When InZn4Ba2Si3 (P-4m2, No. 115) is calculated with DFT (r2SCAN), the In 5p orbital occupancy per atom is 2.7, the occupied In 5p band center relative to the Fermi level is -2.91 eV, the Si 3p orbital occupancy per atom is 3.9 and the occupied Si 3p band center relative to the Fermi level is -2.46 eV.
When CsPuP2S7 (P21/c) is calculated with r2SCAN+rVV10, the Cs 5p orbital occupancy per atom is 6.0, the centroid of the occupied Cs 5p PDOS (E_VBM = 0) is -8.29 eV, the Pu 6d orbital occupancy per atom is 2.0, the Pu 5f orbital occupancy per atom is 5.3, the centroid of the occupied Pu 5f PDOS (E_VBM = 0) is -0.65 eV and the P 3p orbital occupancy per atom is 2.8.
We ran DFT (r2SCAN) on SnHfMg2N4 (P2/m, No. 10) and found that its Hf 5d orbital occupancy per atom is 2.0, its centroid of the occupied Hf 5d PDOS (E_VBM = 0) is -3.34 eV, its Sn 5s orbital occupancy per atom is 0.9, its centroid of the occupied Sn 5s PDOS (E_VBM = 0) is -8.76 eV, its Sn 5p orbital occupancy per atom is 1.1 and its centroid of the occupied Sn 5p PDOS (E_VBM = 0) is -4.04 eV.
When Sc2OCl3 (C2/m, No. 12) is calculated with r2SCAN+rVV10, the Sc 3d orbital occupancy per atom is 1.4, the centroid of the occupied Sc 3d PDOS (E_VBM = 0) is -4.38 eV, the O 2p orbital occupancy per atom is 4.9, the centroid of the occupied O 2p PDOS (E_VBM = 0) is -6.06 eV, the Cl 3p orbital occupancy per atom is 5.4 and the centroid of the occupied Cl 3p PDOS (E_VBM = 0) is -5.23 eV.
We ran DFT (r2SCAN) on cubic NiAs2 and found that its Ni 3d orbital occupancy per atom is 8.7, its occupied Ni 3d band center relative to the Fermi level is -2.58 eV, its As 4s orbital occupancy per atom is 1.7, its occupied As 4s band center relative to the Fermi level is -10.94 eV, its As 4p orbital occupancy per atom is 3.4 and its occupied As 4p band center relative to the Fermi level is -3.52 eV.
When Mg3K2GeAs4 (C222, No. 21) is calculated with r2SCAN+rVV10, the K 3p orbital occupancy per atom is 6.0, the centroid of the occupied K 3p PDOS (E_VBM = 0) is -14.37 eV, the Ge 4s orbital occupancy per atom is 1.3, the centroid of the occupied Ge 4s PDOS (E_VBM = 0) is -9.19 eV, the Ge 4p orbital occupancy per atom is 2.6 and the As 4s orbital occupancy per atom is 1.8.
We ran DFT (r2SCAN) on GaZrMg14 (Amm2, No. 38) and found that its Zr 4d orbital occupancy per atom is 3.8, its occupied Zr 4d band center relative to the Fermi level is -1.27 eV, its Ga 4s orbital occupancy per atom is 1.6, its occupied Ga 4s band center relative to the Fermi level is -6.23 eV, its Ga 4p orbital occupancy per atom is 3.4 and its occupied Ga 4p band center relative to the Fermi level is -2.50 eV.
When Ba2DySbO6 (Fm-3m) is calculated with DFT (r2SCAN), the Ba 5p orbital occupancy per atom is 5.9, the centroid of the occupied Ba 5p PDOS (E_VBM = 0) is -10.65 eV, the Dy 5d orbital occupancy per atom is 1.4, the centroid of the occupied Dy 5d PDOS (E_VBM = 0) is -2.48 eV, the Sb 5s orbital occupancy per atom is 0.7 and the centroid of the occupied Sb 5s PDOS (E_VBM = 0) is -7.23 eV.
We ran r2SCAN+rVV10 on TlNaGe2Cl6 (C2/c, No. 15) and found that its Cl 3p orbital occupancy per atom is 5.4 and its centroid of the occupied Cl 3p PDOS (E_VBM = 0) is -2.49 eV.
We ran DFT (r2SCAN) on In2Cu4MgSc (P4/mmm, No. 123) and found that its In 5p orbital occupancy per atom is 3.1 and its occupied In 5p band center relative to the Fermi level is -3.14 eV.
When Sn2CoLa2 (C2/m, No. 12) is calculated with DFT (r2SCAN), the La 5d orbital occupancy per atom is 2.2, the occupied La 5d band center relative to the Fermi level is -1.83 eV, the La 4f orbital occupancy per atom is 0.1, the occupied La 4f band center relative to the Fermi level is -1.27 eV, the Co 3d orbital occupancy per atom is 7.7 and the occupied Co 3d band center relative to the Fermi level is -1.99 eV.
We ran r2SCAN+rVV10 on C18H8F16I2N4 (P-1, No. 2) and found that its C 2p orbital occupancy per atom is 2.3, its centroid of the occupied C 2p PDOS (E_VBM = 0) is -5.89 eV, its H 1s orbital occupancy per atom is 0.7, its centroid of the occupied H 1s PDOS (E_VBM = 0) is -5.81 eV, its N 2p orbital occupancy per atom is 3.4 and its centroid of the occupied N 2p PDOS (E_VBM = 0) is -3.94 eV.